DFT results

According to HSE, a pair made of Ca replacing Ga and a vacancy on the N sublattice in wurtzite gallium(III) nitride (lowest formation energy configuration for each q) (remark: not checked against measurements) has a relaxation volume (charge +1, Fermi level at the valence band top) of 11.3 Å³, a relaxation volume (charge +1, Fermi level at the conduction band bottom) of 17.4 Å³, a slope of the formation energy with tensile biaxial strain in the (001) plane (charge +1, Fermi level at the valence band top) of -266 meV/%, a slope of the formation energy with tensile strain under uniaxial stress along [100] (charge +1, Fermi level at the valence band top, minimum over orientations) of -96 meV/% and a slope of the formation energy with tensile strain under uniaxial stress along [100] (charge +1, Fermi level at the valence band top, maximum over orientations) of -80 meV/%.